When one H2 molecule in amorphous SiO₂ (densified) is calculated with PBE0-D3(BJ) on r2SCAN+rVV10 geometries (remark: not checked against measurements; the glass is a bond-switching model), the solution energy at the lowest site (from the free gas, negative if bound, median over 5 cells) is -0.11 eV.